According to PBE0, ordered Hf0.875Zr0.125O2 (P1, triclinic) has a formation energy of -3.6 eV per atom.
At the r2SCAN level, VFeRuSi (F-43m, cubic) shows a largest atomic moment of 1.91 μB, a magnetisation of 0.00 T, a size of the spin polarisation at Fermi level of 0.00 % and a lead of parallel spins over the best other order of -76 meV per magnetic atom.
According to PBEsol+DMFT at 600 K, paramagnetic, LaNb8O14 (Pbam) has a mass enhancement by DMFT of 1.13, an electronic heat capacity coefficient γ by DMFT, per formula unit of 15.4 mJ/(mol K²), a largest instantaneous local moment along one axis by DMFT of 1.53 μB, a paramagnet's largest lasting local moment along one axis by DMFT of 0.16 μB and a paramagnet's gap by DMFT of 0.0 eV.
At the RPBE against the same mixture relaxed again level, NaAl(CO3)2 (R-3, rhombohedral) (compare: mixture) shows an energy in RPBE above the mixture of its competing phases of 8 meV per atom.
According to r2SCAN+rVV10, In2WN2 (P63/mmc, hexagonal) has a formation energy of -0.3 eV per atom.
According to r2SCAN+U, NiVCl6 (R3) has a shear modulus of 7 GPa and a Young's modulus of 19 GPa.
At the r2SCAN level, CaZr2CN2 (P-3m1, trigonal) shows a magnetic moment of 0.0 μB per atom.
According to r2SCAN+U, Li5Mn2CrTi2O10 (C2/m, monoclinic) has a density of 3.92 g/cm³.
At the r2SCAN+rVV10 level, TbInSb2 (P21/m, monoclinic) (remark: 4f moments left out) shows a magnetic moment of 0.0 μB per atom.
At the r2SCAN level, the (10-14) surface plane of V5Os3B12 (P-6m2, hexagonal) shows a surface energy of 2.9 J/m².
At the r2SCAN level, VMoC (Pmn21, orthorhombic) shows a volume of 12 Å³ per atom.
At the r2SCAN level, TiRuO4 (I41/a, tetragonal) shows a density of 5.60 g/cm³ and a cohesive energy of 5.94 eV/atom.
At the r2SCAN level, barium dimolybdate (P4/mmm, tetragonal) shows a formation energy of -2.2 eV per atom.
According to HSE06, Ra2SiO4 (C2/c) has a theoretical band gap of 4.9 eV.
At the r2SCAN level, MoCr3H4 (P63/mmc, hexagonal) shows a bulk modulus of 124 GPa.
At the r2SCAN+rVV10 level, Cu3SnO4 (P1, triclinic) shows a volume of 12 Å³ per atom.
At the r2SCAN level, LaTiAg6 (P63/mmc, hexagonal) shows a volume of 20 Å³ per atom.
At the r2SCAN level, Cr5B (Pmmm, orthorhombic) shows a density of 6.53 g/cm³, an energy above competing phases of 49 meV/atom, a cohesive energy of 4.03 eV/atom and a states at Fermi level of 0.22 per eV per atom.
At the PET-MAD, harmonic, on a structure that the potential relaxed and DFT didn't level, Hf2PNS (P3m1, trigonal) shows a lowest optical phonon at Γ (negative if imaginary) by a learned potential of 5 cm⁻¹, a highest phonon at Γ without the LO shift by a learned potential of 625 cm⁻¹, a lowest phonon among the waves that double the cell (negative if imaginary) by a learned potential of 1 cm⁻¹, a most imaginary phonon (negative, or 0 if there is none) by a learned potential of 0 cm⁻¹, a top of the phonon spectrum by a learned potential of 684 cm⁻¹ and a mean phonon frequency by a learned potential of 272 cm⁻¹.
According to G0W0 with the Bethe-Salpeter equation (from r2SCAN), ordered Ge0.5Si0.5S2 (I-4, tetragonal) has an energy of the lowest direct exciton by G0W0 and the Bethe-Salpeter equation of 3.86 eV and a theoretical binding energy of the exciton that the optical gap counts of 0.54 eV.
According to G0W0 from HSE06 with spin-orbit coupling, LiBi2AsTe2 (P-3m1, trigonal) has an inversion energy by G0W0 (negative if inverted) of -0.25 eV, a margin of the class by G0W0 of 0.24 eV and a lasting inversion energy by G0W0 of -0.24 eV.
According to r2SCAN, Ga2IrO6 (P321, trigonal) has a magnetic moment of 0.0 μB per atom.
According to r2SCAN, SrV3NSe4 (Pm, monoclinic) (remark: the magnetic order is undecided) has a magnetic moment of 0.0 μB per atom.
At the r2SCAN level, Zr5Ge3 (I4/mcm, tetragonal) shows a formation energy of -0.8 eV per atom.